Calculated properties

We ran a mean-field microkinetic model on r2SCAN+rVV10//rev-vdW-DF2 (worse than guessing on published processes) on thermal ALD of CuAl2 on Al/Cu-terminated θ-CuAl2(101) from Cu(dmap)2, then Al(C2H5)3 (doses: 10 Pa for 2 s then 100 Pa for 10 s, with 5 s purges, dmap: 1-dimethylamino-2-propoxide) (remark: this model missed its lab check; the precursor already loosens a ligand as it lands; the model has no sink for the precursor's carbon, so any that stays limits growth; saturation is unsure, as dense layers rebuild the surface; no growth of CuAl2, with solid C favoured; that may be false, as this functional puts deposition too far uphill) and found that its net Al growth per cycle (400 °C) is 0.00 atoms/nm² and its net Cu growth per cycle (400 °C) is 0.00 atoms/nm². When thermal ALD of NiAl on Al-terminated NiAl(100) from Ni(iPr-dad)2, then AlH(CH3)2 (doses: 10 Pa for 2 s then 100 Pa for 10 s, with 5 s purges, iPr-dad: 1,4-diisopropyl-1,4-diazabutadiene) is calculated with a mean-field microkinetic model on r2SCAN+rVV10//rev-vdW-DF2 (worse than guessing on published processes) (remark: this model missed its lab check; the model has no sink for the precursor's carbon, so any that stays limits growth; the cycles deposit an excess of the co-reactant's metal, with solid AlN favoured; the co-reactant alone keeps depositing its own metal), the net Al growth per cycle (300 °C) is 140000 atoms/nm², the net Ni growth per cycle (300 °C) is 0.00 atoms/nm², the net Al growth per cycle (400 °C) is 1e+06 atoms/nm² and the net Ni growth per cycle (400 °C) is 0.00 atoms/nm². We ran a mean-field microkinetic model on optB88-vdW//rev-vdW-DF2 (worse than guessing on published processes) on thermal ALD of CuAl on Al/Cu-terminated η2-CuAl(001) (axes b < c < a) from Cu(dmap)2, then Al(C2H5)3 (doses: 10 Pa for 2 s then 100 Pa for 10 s, with 5 s purges, dmap: 1-dimethylamino-2-propoxide) (remark: this model missed its lab check; growth from the precursor alone may be false; the precursor already loosens a ligand as it lands; the model has no sink for the precursor's carbon, so any that stays limits growth; saturation is unsure, as dense layers rebuild the surface; no growth of CuAl; that may be false, as this functional puts deposition too far uphill) and found that its net Al growth per cycle (100 °C) is 0.00 atoms/nm² and its net Cu growth per cycle (100 °C) is 0.00 atoms/nm². When thermal-mode ALD of Ni$_2$Al$_3$, step 1 NiCl$_2$, step 2 AlI$_3$, step 3 H$_2$, on the Al-terminated Ni$_2$Al$_3$(10-11) growth surface (doses: 10 Pa for 2 s then 100 Pa for 10 s then 100 Pa for 10 s, with 5 s purges) is calculated with a mean-field microkinetic model on rev-vdW-DF2 (worse than guessing on published processes) (remark: this model missed its lab check; growth may be false or begin too cold, as the functionals may put it too far downhill; growth from the precursor alone may be false; no growth of Ni2Al3; growth may be false, as a reactant would probably just condense), the net Al growth per cycle (100 °C) is 0.00 atoms/nm² and the net Ni growth per cycle (100 °C) is 0.00 atoms/nm².